Crystal, Space group, Case, Theory, Remark, Result
(001)-oriented ordered Ga0.5Al0.5P surface, "P2/m, #10", t_film = 6.5 Å, HSE, -, mean distance to the nearest neighbour 2.289 Å; distance between the film's outermost nuclei 7.506 Å; shortest distance between two atoms 2.287 Å
TaO, Pm-3m, "(110) surface, 6.9 Å film", r²SCAN, -, mean distance to the nearest neighbour 1.989 Å; distance between the film's outermost nuclei 5.598 Å; shortest distance between two atoms 1.943 Å
(0001)-oriented TiMo2 surface, "P-3m1, #164", t_film = 8.3 Å, r²SCAN, -, mean distance to the nearest neighbour 2.575 Å; distance between the film's outermost nuclei 6.798 Å; shortest distance between two atoms 2.454 Å
(11-20)-oriented Cu3Al4 surface, "R3m, #160", t_film = 4.1 Å, r²SCAN, "doubtful: the cells may differ in a second way, such as a distortion that only some of them made, so their differences needn't come from the stated change", mean distance to the nearest neighbour 2.459 Å; distance between the film's outermost nuclei 2.928 Å; shortest distance between two atoms 2.351 Å
(100)-oriented BaSF surface, "C2/m, #12", t_film = 5.9 Å, HSE, -, mean distance to the nearest neighbour 2.347 Å; distance between the film's outermost nuclei 4.685 Å; shortest distance between two atoms 2.095 Å
(101)-oriented CaMnSb2 surface, "P4/nmm, #129", t_film = 4.0 Å, GGA-PBEsol, not the ground state, mean distance to the nearest neighbour 2.786 Å; distance between the film's outermost nuclei 3.488 Å; shortest distance between two atoms 2.564 Å
(110)-oriented TaVW4 surface, "P4/mmm, #123", t_film = 6.7 Å, r²SCAN, -, mean distance to the nearest neighbour 2.668 Å; distance between the film's outermost nuclei 4.552 Å; shortest distance between two atoms 2.632 Å
(101)-oriented rutile tungsten dioxide surface, -, t_film = 4.7 Å, r²SCAN, -, mean distance to the nearest neighbour 1.906 Å; distance between the film's outermost nuclei 3.660 Å; shortest distance between two atoms 1.874 Å
(100)-oriented CaHf2Ir2 surface, "I4/mmm, #139", t_film = 6.6 Å, r²SCAN, -, mean distance to the nearest neighbour 2.714 Å; distance between the film's outermost nuclei 4.447 Å
(11-20)-oriented Ga4AlN2As3 surface, "R3m, #160", t_film = 3.7 Å, GGA-PBEsol, -, mean distance to the nearest neighbour 2.112 Å; distance between the film's outermost nuclei 2.931 Å; shortest distance between two atoms 1.809 Å
(001)-oriented Ti2CuAl surface, "P21/m, #11", t_film = 15.0 Å, r²SCAN, -, mean distance to the nearest neighbour 2.621 Å; distance between the film's outermost nuclei 12.95 Å; shortest distance between two atoms 2.509 Å
Rh3In, I4/mmm, "(100) surface, 5.9 Å film", r²SCAN, -, mean distance to the nearest neighbour 2.691 Å; distance between the film's outermost nuclei 4.413 Å; shortest distance between two atoms 2.664 Å
(100)-oriented RbBi2Br7 surface, "P-1, #2", t_film = 14.7 Å, GGA-PBEsol, -, mean distance to the nearest neighbour 2.803 Å; distance between the film's outermost nuclei 14.09 Å; shortest distance between two atoms 2.646 Å
(001)-oriented TiTaSb surface, "I4/mmm, #139", t_film = 14.3 Å, r²SCAN, -, mean distance to the nearest neighbour 2.839 Å; distance between the film's outermost nuclei 11.59 Å; shortest distance between two atoms 2.810 Å
(110)-oriented Zr4PdAg surface, "P4/mmm, #123", t_film = 9.3 Å, r²SCAN, -, mean distance to the nearest neighbour 2.841 Å; distance between the film's outermost nuclei 6.952 Å; shortest distance between two atoms 2.721 Å
(110)-oriented ordered Nb2W0.5Mo2.5 surface, "P4/mmm, #123", t_film = 9.0 Å, r²SCAN, -, mean distance to the nearest neighbour 2.703 Å; distance between the film's outermost nuclei 6.731 Å; shortest distance between two atoms 2.609 Å
(010)-oriented FeSbSe surface, "P21/c, #14", t_film = 12.1 Å, r²SCAN, -, mean distance to the nearest neighbour 2.370 Å; distance between the film's outermost nuclei 10.97 Å; shortest distance between two atoms 2.258 Å
(001)-oriented CaZrP surface, "P4/nmm, #129", t_film = 7.7 Å, r²SCAN, -, mean distance to the nearest neighbour 2.883 Å; distance between the film's outermost nuclei 5.449 Å; shortest distance between two atoms 2.805 Å
PdAu8, I4/mmm, "(110) surface, 6.1 Å film", r²SCAN, -, mean distance to the nearest neighbour 2.850 Å; distance between the film's outermost nuclei 4.021 Å; shortest distance between two atoms 2.847 Å
CdSn3Se4, P4/mmm, "(110) surface, 8.8 Å film", r²SCAN, -, mean distance to the nearest neighbour 2.827 Å; distance between the film's outermost nuclei 5.932 Å; shortest distance between two atoms 2.716 Å
(10-10)-oriented Mg2RuGa surface, "P63/mmc, #194", t_film = 7.5 Å, r²SCAN, -, mean distance to the nearest neighbour 2.542 Å; distance between the film's outermost nuclei 5.995 Å; shortest distance between two atoms 2.397 Å
(11-20)-oriented NbV2C2 surface, "R-3m, #166", t_film = 6.0 Å, GGA-PBEsol, -, mean distance to the nearest neighbour 1.975 Å; distance between the film's outermost nuclei 4.527 Å; shortest distance between two atoms 1.880 Å
(11-20)-oriented ordered Mg0.4Cd0.6S0.2Te0.8 surface, "R3m, #160", t_film = 8.9 Å, HSE, -, mean distance to the nearest neighbour 2.674 Å; distance between the film's outermost nuclei 7.522 Å; shortest distance between two atoms 2.406 Å
(010)-oriented TeSO4 surface, "Ima2, #46", t_film = 12.3 Å, HSE, -, mean distance to the nearest neighbour 1.626 Å; distance between the film's outermost nuclei 11.86 Å; shortest distance between two atoms 1.525 Å
(001)-oriented AuBiO2 surface, "P21/m, #11", t_film = 11.8 Å, r²SCAN, -, mean distance to the nearest neighbour 2.057 Å; distance between the film's outermost nuclei 9.643 Å; shortest distance between two atoms 2.013 Å
(100)-oriented SmTiGe surface, "I4/mmm, #139", t_film = 4.0 Å, GGA-PBEsol, -, mean distance to the nearest neighbour 2.690 Å; distance between the film's outermost nuclei 2.547 Å; shortest distance between two atoms 2.517 Å
Y4Sc3, I4/mmm, "(101) surface, 10.2 Å film", GGA-PBEsol, -, mean distance to the nearest neighbour 3.215 Å; distance between the film's outermost nuclei 9.730 Å; shortest distance between two atoms 3.048 Å
(010)-oriented Sr3Au4Al2 surface, "C2/m, #12", t_film = 6.9 Å, r²SCAN, -, mean distance to the nearest neighbour 2.742 Å; distance between the film's outermost nuclei 4.697 Å; shortest distance between two atoms 2.547 Å
(001)-oriented MnP-type rhodium germanide surface, -, t_film = 12.9 Å, GGA-PBEsol, -, mean distance to the nearest neighbour 2.445 Å; distance between the film's outermost nuclei 11.73 Å; shortest distance between two atoms 2.425 Å
CoPt2Cu2, R-3m, "(10-11) surface, 4.6 Å film", GGA-PBEsol, -, mean distance to the nearest neighbour 2.469 Å; distance between the film's outermost nuclei 3.833 Å; shortest distance between two atoms 2.410 Å
(100)-oriented Mg4CuIn surface, "C2/c, #15", t_film = 7.6 Å, r²SCAN, -, mean distance to the nearest neighbour 2.755 Å; distance between the film's outermost nuclei 6.037 Å; shortest distance between two atoms 2.631 Å
Fr2ThI6, P-3m1, "(10-10) surface, 14.5 Å film", HSE, -, mean distance to the nearest neighbour 3.288 Å; distance between the film's outermost nuclei 12.51 Å; shortest distance between two atoms 3.037 Å